Computed values

- tetragonal SrMgSi [P4/nmm]: LDA volume 24.3 Å³ per atom
- tetragonal NaTmTl4Pb2 [I4/mmm]: r²SCAN volume 27.5 Å³ per atom
- monoclinic Na3In5Si8O24 [C2]: r2SCAN+rVV10 volume 11.8 Å³ per atom
- cubic LuYRh2 [Fm-3m]: r²SCAN volume 19.2 Å³ per atom
- rhombohedral PbMgTa2O6 [R3]: GGA-PBEsol volume 12.3 Å³ per atom
- orthorhombic Ti2RhB2 [Cmmm]: r²SCAN volume 11.0 Å³ per atom
- monoclinic TlGeI2Cl [Cm]: r2SCAN+rVV10 volume 36.7 Å³ per atom
- CsBr2Cl [P2/m]: r2SCAN+rVV10 volume 36.3 Å³ per atom
- orthorhombic NaTh2Se4S2 [Immm]: r2SCAN+rVV10 volume 25.7 Å³ per atom
- Mo6BC2 [P-31m]: r²SCAN volume 12.7 Å³ per atom
- orthorhombic ordered CsBr2.25Cl0.75 [Pmn21]: r2SCAN+rVV10 volume 36.0 Å³ per atom
- monoclinic Ba2UO5 [C2/c]: r²SCAN volume 18.3 Å³ per atom
- hexagonal SrInSn [P63mc]: HSE volume 32.4 Å³ per atom
- rhombohedral Y2CBr2 [R-3m]: rev-vdW-DF2 volume 23.6 Å³ per atom
- monoclinic TlNbO4 [C2/c]: r²SCAN volume 12.4 Å³ per atom
- hexagonal BaCl3 [P63/mmc]: r2SCAN+rVV10 volume 25.8 Å³ per atom